DFT results

* MgCd3SeTeS2 [Amm2]: BEEF-vdW formation energy -0.7 eV per atom
* AlB2-type CrB2 [P6/mmm], +1.5% (11-20) biaxial strain: r2SCAN lowest optical phonon at the zone centre (negative if imaginary) 398.4 cm⁻¹